Simulation summary

We ran GGA-PBEsol on YRu3Si2 (space group P6/mmm, no. 191) (biaxial ε_∥ = +1%, (10-10) plane) (remark: doubtful) and found that its DOS within ~0.2 eV of E_F is 0.955 states/eV per atom.
When Pd4AuCuSn2 (space group Pmmm, no. 47) (biaxial ε_∥ = -4.5%, (001) plane) is calculated with HSE, the calculated E_gap is 0.00 eV.
When Ta6O (space group C2/m) (at 3 GPa) is calculated with HSE, the calculated E_gap is 0.00 eV.
When Pb4GeSe3Te2 (space group R-3m, no. 166) is calculated with LDA (remark: doubtful: the gap is so narrow that the bands may be inverted), the direction-averaged hole mass m_h (harmonic mean) is 0.086 m_e.